Simulation summary

c-C(CHCH)CCHCHCH/Rh(211) / rev-vdW-DF2 / shortest adsorbate-to-substrate C–Rh bond distance: 1.97 Å / d_max(C-C) within the adsorbate: 1.49 Å